Crystal, Space group, System, Method, Remark, Result
ZrSnS3Se, Cm, -, rVV10, -, electronic DOS in a window of about ±0.4 eV centered on the Fermi energy 0.189 states/eV per atom; GH 17.34 GPa; VRH Young's modulus 44.32 GPa; Poisson's ratio (Voigt–Reuss–Hill average) 0.278
Ge1 S3 Se3 Y8, "R-3m, rhombohedral", "S(i)× center, 30-site supercell", GGA-PBEsol, -, electronic DOS in a window of about ±0.4 eV centered on the Fermi energy 0.390 states/eV per atom
Cu1 Mo1 Zr2, "Fm-3m, cubic", -, HISS, -, electronic DOS in a window of about ±0.4 eV centered on the Fermi energy 0.566 states/eV per atom
Hf3 S3 Se2 Te1, "P3m1, trigonal", "V(Hf)× center (next to 3 S), 36-site supercell", r²SCAN+rVV10, -, electronic DOS in a window of about ±0.4 eV centered on the Fermi energy 0.114 states/eV per atom
VRh, P4/mmm, "Ru substituting for V, 1 in 16", TM, "doubtful: the cells may be in different spin or electronic states, so their differences needn't come from the stated change", electronic DOS in a window of about ±0.4 eV centered on the Fermi energy 1.013 states/eV per atom
C2 Hf2 Zr1, "R-3m, rhombohedral", "Sc(Zr) center, 1 in every 7 substituted", rev-vdW-DF2, -, electronic DOS in a window of about ±0.4 eV centered on the Fermi energy 0.478 states/eV per atom
Ru1 Zr5, "C2/m, monoclinic", "Hf(Zr) center (13-fold site), 1 in every 30 substituted", HSE06, -, electronic DOS in a window of about ±0.4 eV centered on the Fermi energy 0.837 states/eV per atom
As1 Pd2 Te1, "P2_1/c, monoclinic", "Sb(As) center, 1 in every 8 substituted", BEEF-vdW, -, electronic DOS in a window of about ±0.4 eV centered on the Fermi energy 0.469 states/eV per atom
Cu1 In1 Te2, "R3m, rhombohedral", "Cu(In)× center, 28-site supercell", MVS, -, electronic DOS in a window of about ±0.4 eV centered on the Fermi energy 0.270 states/eV per atom
Al1 Mo1 N2 Ta2, "P2_1/m, monoclinic", "V(N)× center (next to 1 Mo and 5 Ta), 24-site supercell", LDA, -, electronic DOS in a window of about ±0.4 eV centered on the Fermi energy 0.387 states/eV per atom
Ge1 Ni2, "P6_3/mmc, hexagonal", -, vdW-DF-cx, -, electronic DOS in a window of about ±0.4 eV centered on the Fermi energy 0.572 states/eV per atom
Co1 Cu1 Ni1 S4, "Imma, orthorhombic", "Co(Ni)× center, 28-site supercell", GGA-PBEsol, -, electronic DOS in a window of about ±0.4 eV centered on the Fermi energy 0.462 states/eV per atom
Cu1 Mg1 Pd1 Zr1, "F-43m, cubic", -, MS1, -, electronic DOS in a window of about ±0.4 eV centered on the Fermi energy 0.630 states/eV per atom
Bi1 In3 Te4, "I4/mmm, tetragonal", "V(Te)× center (next to 2 Bi and 4 In), 32-site supercell", GGA-PBEsol, -, electronic DOS in a window of about ±0.4 eV centered on the Fermi energy 0.415 states/eV per atom
Mg4YCu2, R-3m, "neutral C interstitial, 28-atom cell", HSE06, -, electronic DOS in a window of about ±0.4 eV centered on the Fermi energy 0.312 states/eV per atom
B2 Ta3, "P4/mbm, tetragonal", "Ti(Ta) center (12-fold site), 1 in every 18 substituted", r²SCAN, -, electronic DOS in a window of about ±0.4 eV centered on the Fermi energy 0.304 states/eV per atom